CaCu2Au4 in I4/mmm by DFT (r2SCAN) => magnitude of CQ(Cu) 2.27 MHz, Cu NQR frequency ν_NQR (highest line) 1.13 MHz
UPd2Al3 intermetallic in P6/mmm by DFT (r2SCAN) => magnitude of CQ(Al) 6.44 MHz, Al NQR frequency ν_NQR (highest line) 1.93 MHz
barium scandium uranium sulfide (Ba3ScUS6) in R-3c by r²SCAN+rVV10 => magnitude of CQ(Sc) 9.13 MHz, Sc NQR frequency ν_NQR (highest line) 1.95 MHz, electric field gradient Vzz at S -0.83 ×10²¹ V/m², quadrupole asymmetry parameter for sulfur 0.36, magnitude of CQ(S) 1.39 MHz, S NQR frequency ν_NQR (highest line) 0.711 MHz
Zr3O in R-3c by DFT (r2SCAN) => magnitude of CQ(O) 0.147 MHz, O NQR frequency ν_NQR (highest line) 0.044 MHz